* amorphous SiO2 surface model (OH coverage = 4.1 nm⁻²), band of the antisymmetric C-H stretch of CH3 bonded to N (the lower in wavenumber of 2 such; one mode per cell) at the reacting site after the step O-H* + SiMe2(NMe2)2 → O-SiMe(NMe2)2* + CH4, 1.5 nm² surface cell: r²SCAN+rVV10 (remark: one small patch, and a learned potential made the glass; the product may have lower forms) avg. bond length (stretching bonds) 1.096 angstrom, interatomic force constant along the bond axis, from the Cartesian Hessian 29.0 eV/Å²
* O at the (11-21)[1-100] symmetric tilt boundary in hexagonal close-packed Ru, interstitial occupancy, solute areal density of 1.19×10¹⁴ cm⁻²: r²SCAN + Landauer transport (remark: this method missed its lab check on pure metals' clean boundaries; may not be converged) ΔRA relative to the clean boundary 0.11 fΩ m², specific resistance (resistance × area) 0.506 fΩ m², average electron reflection coefficient 44.2 %, Landauer–Büttiker conductance per unit area 0.8738 ×10¹⁵ S/m²
* Ni2NbAl [Fm-3m]: LAK (remark: not checked against measurements; the lattice has imaginary phonons at 295 K in one or more functionals) resistivity–mean free path product, constant-λ approximation 12.6 ×10⁻¹⁶ Ω m²
* gas-phase reaction InI3 + NH3 → InI2(NH2) + HI: r²SCAN-D4//PBE0-D3(BJ) (remark: not checked against measurements) reaction enthalpy at 298 K 124.4 kJ mol⁻¹
* isolated slab with 6 metal-atom layers built from bulk antipolar Pbca HfO2 in the (100) orientation, indexed to lattice parameters 10.0, 5.2 and 5.0 Å, peroxo groups on both faces, from 1 added O per 26 Å² cell on each: HSE06 on r²SCAN+rVV10 geometries (remark: this method missed its lab check; the k-mesh can miss a band edge) E_vac − E_VBM(bulk) averaged over both surfaces 8.71 eV
* IGZO [P2/m], complex of Si at the Ga position and a vacancy on the Ga sublattice (Si(Ga)–V(Ga)), Ga and Zn ordered in rows, charge -1, spin 1/2, about C1 symmetry, nucleus: Si with 4 O at 1.60 to 1.68 Å, part of the defect, 5.35 Å from the atom with the most spin: PBEsol on HSE06 geometries (remark: this charge is never the stable one) net spin within the atom's Voronoi cell 0.000 electrons
* Si dangling bond bonded to two Si atoms and one O atom near the SiO2/strained Si0.75Ge0.25(001) interface, Si0.75Ge0.25 at the in-plane lattice constant of Si, 0.7 Å into the Si0.75Ge0.25 from interface 2, total charge -1, reaction: Si-H + H in a bond of the channel → bare Si + H2: r2SCAN meta-GGA (remark: one path at one site in one model; the bonds that change differ from those named; the same calculation in HSE06 missed its lab check) energy of the initial state relative to the neutral dangling bond alone, H2 in the gas and an electron at the conduction edge of Si0.75Ge0.25 0.02 eV, energy of the transition state relative to the neutral dangling bond alone, H2 in the gas and an electron at the conduction edge of Si0.75Ge0.25 0.97 eV
* gaseous SnMe3(NHMe)⁺, doublet, cation of: trimethyl(methylamido)tin: ωB97X-D3(BJ) E_ZPE 4.394 eV
* IrAl [Pm-3m], unsupported (110) film with a thickness of 2.96 nm, made, conduction along [1-10] at 300 K, 14 atomic planes thick: RPBE on rescaled r²SCAN geometries (remark: not checked against measurements) ballistic electrical conductance per unit width with a rigid -0.2 eV shift of the Fermi level 11.6 G₀/nm, ballistic electrical conductance per unit width with a rigid -0.1 eV shift of the Fermi level 10.9 G₀/nm, ballistic electrical conductance per unit width with a rigid +0.1 eV shift of the Fermi level 10.5 G₀/nm, ballistic electrical conductance per unit width with a rigid +0.2 eV shift of the Fermi level 12.6 G₀/nm
* Ni(111) slab with a SiH adsorbate layer, supercell area of 0.85 nm²: RPBE//rev-vdW-DF2 (remark: not checked against measurements; lies above a mixture of thinner and denser layers in rev-vdW-DF2) mean energy of formation per adsorbate from SiH4(g) and H2(g) at 10.6 per nm² -0.67 eV
* MoH(CO)3* → MoH(CO)2* + CO* on Mo(110): RPBE//rev-vdW-DF2 activation barrier relative to the adsorbed reactant 0.15 eV
* amorphous 3:1:1 indium-gallium-zinc oxide, O atom (bonded to 2 In and 2 Zn; 3.45 Å from the defect) at interstitial H (charge -1; as a hydroxyl; nearest metals Ga at 2.4 Å, Zn at 2.7 Å, Ga at 2.8 Å, Zn at 2.8 Å and Zn at 3.0 Å): r2SCAN meta-GGA (remark: not checked against measurements; a learned potential made the glass; it may ionize in a larger cell; metals trap two of the electrons, and in HSE06 such forms are almost never as stable as charge +1; includes a lasting rearrangement of the glass; without the cell's charged background, about 0.2 eV higher per unit of positive charge; with the core hole its sign may differ) initial-state contribution to the O 1s binding energy shift from the average over O atoms in the defect-free film 0.68 eV, ΔE_B(O 1s, initial state) with respect to the same site in the defect-free cell 0.14 eV